Computed values

ordered Zr0.5Ti0.5SeTe (space group No. 164)
functional: r2SCAN
remark: doubtful: it includes the strain energy of another functional's geometry
enthalpy of formation: -1.20 eV/atom

C23H11F5Te2S2 (space group No. 2)
functional: rVV10
enthalpy of formation: -0.18 eV/atom

Pd6CoSi7 (space group No. 123)
functional: PET-OMat-S (machine-learned potential)
enthalpy of formation: -0.28 eV/atom

CoNi5 (space group No. 123)
functional: AM05
remark: doubtful: it includes the strain energy of another functional's geometry
enthalpy of formation: 0.00 eV/atom

LaCo2Ge2 (space group No. 139)
functional: PBEsol
enthalpy of formation: -0.63 eV/atom

Pd2NiSiGe2 (space group No. 115)
functional: RPA@r2SCAN
enthalpy of formation: -0.22 eV/atom

BeMnTe2 (space group No. 122)
functional: PBEsol
remark: not the ground state
enthalpy of formation: -0.10 eV/atom

ordered ScAs0.75P0.25 (space group No. 221)
functional: r2SCAN
enthalpy of formation: -1.63 eV/atom

Ta2As2SO (space group No. 2)
functional: PBEsol
enthalpy of formation: -0.94 eV/atom

ordered Hf0.75Zr0.25O2 (space group No. 166)
functional: r2SCAN
enthalpy of formation: -3.82 eV/atom

Mo2AlN (space group No. 194)
functional: PET-OMat-S (machine-learned potential)
enthalpy of formation: -0.27 eV/atom

ordered Sc0.4Al0.4Ga0.2N (space group No. 166)
functional: PET-OMat-S (machine-learned potential)
enthalpy of formation: -1.23 eV/atom

BaAgIn6 (space group P4/mmm)
functional: r2SCAN
enthalpy of formation: -0.35 eV/atom

Cs2PF6 (space group No. 225)
functional: SevenNet-0 (machine-learned potential)
enthalpy of formation: -2.66 eV/atom

ordered AgSn0.5Si0.5Te2 (space group No. 1)
functional: PBEsol
enthalpy of formation: 0.00 eV/atom

MgHg3Te4 (space group P-43m)
functional: r2SCAN
enthalpy of formation: -0.40 eV/atom

DyCu3B2 (space group No. 191)
functional: r2SCAN
enthalpy of formation: 0.05 eV/atom

MgTiTe2 (space group P63/mmc)
functional: HSE06
remark: doubtful: it includes the strain energy of another functional's geometry
enthalpy of formation: -0.73 eV/atom

Co5Al7 (space group No. 38)
functional: HSE06
remark: doubtful
enthalpy of formation: -0.16 eV/atom

WMo2Ni (space group No. 166)
functional: vdW-DF-cx
remark: doubtful: it includes the strain energy of another functional's geometry
enthalpy of formation: 0.32 eV/atom

In3GaAl2Sb6 (space group No. 25)
functional: PET-MAD-S 1.6 (machine-learned potential)
enthalpy of formation: -0.23 eV/atom

BaOCl (space group No. 12)
functional: r2SCAN
enthalpy of formation: -2.28 eV/atom

Mg2HfPb (space group P4/mmm)
functional: HSE06
enthalpy of formation: -0.03 eV/atom

zinc titanium nitride (space group No. 141)
functional: PET-MAD-S 1.6 (machine-learned potential)
enthalpy of formation: -0.98 eV/atom

KBaMo6Te6 (space group No. 174)
functional: PET-OMAD-S (machine-learned potential)
enthalpy of formation: -0.54 eV/atom

GeBi2Sb2Te7 (space group No. 156)
functional: LDA
enthalpy of formation: -0.15 eV/atom

Au12Sn3Sb (space group No. 42)
functional: PBEsol
remark: doubtful: it relaxed to a cell whose proportions differ from the given one's by over 8%
enthalpy of formation: -0.05 eV/atom

NbW4Cr5 (space group No. 123)
functional: r2SCAN+rVV10
remark: doubtful: the cells may be in different spin or electronic states, so their differences needn't come from the stated change
enthalpy of formation: 0.14 eV/atom

In2Ti2O7 (space group C2/m)
functional: HSE06
enthalpy of formation: -2.53 eV/atom

CdZnO2 (space group Pmmn)
functional: PBEsol
enthalpy of formation: -1.19 eV/atom

Fe2Co (space group No. 139)
functional: MACE-MPA-0 (machine-learned potential)
enthalpy of formation: -0.04 eV/atom

AgIn2H7 (space group No. 166)
functional: vdW-DF-cx
enthalpy of formation: 0.46 eV/atom